First-principles data

Cs2MgH4 (I4/mmm) was studied in AFQMC on cohesion (with the RPA's size correction), where its AFQMC atomization energy per atom equals 2.13 eV per atom and its relative correlation contribution to the cohesive energy equals 33 %. BaAs2O6 (P-31m) was studied in AFQMC on cohesion (with the RPA's size correction), where its AFQMC atomization energy per atom equals 4.70 eV per atom and its relative correlation contribution to the cohesive energy equals 51 %. anti-CdCl2-type cesium monoxide was studied in AFQMC on cohesion (with the RPA's size correction), where its AFQMC atomization energy per atom equals 2.55 eV per atom and its relative correlation contribution to the cohesive energy equals 68 %. When it is measured, the cohesive energy is 2.5 eV per atom. BaCu2S2 (I4/mmm) was studied in AFQMC on cohesion (with the RPA's size correction), where its AFQMC atomization energy per atom equals 4.20 eV per atom and its relative correlation contribution to the cohesive energy equals 45 %. LiBaBr3 (Cmcm) was studied in AFQMC on cohesion (with the RPA's size correction), where its AFQMC atomization energy per atom equals 3.80 eV per atom and its relative correlation contribution to the cohesive energy equals 25 %. Sb2O5 (diantimony pentoxide) (C2/c) was studied in AFQMC on cohesion (with the RPA's size correction), where its AFQMC atomization energy per atom equals 4.13 eV per atom and its relative correlation contribution to the cohesive energy equals 58 %. In the lab, it shows a cohesive energy of 4.2 eV per atom. Within AFQMC on cohesion (with the RPA's size correction), chalcopyrite-type LiPN2 is found to have an AFQMC atomization energy per atom of 4.64 eV per atom and a relative correlation contribution to the cohesive energy of 45 %. ordered CuI0.5Br0.5 (P-4m2) was studied in AFQMC on cohesion (with the RPA's size correction), where its AFQMC atomization energy per atom equals 2.91 eV per atom and its relative correlation contribution to the cohesive energy equals 47 %.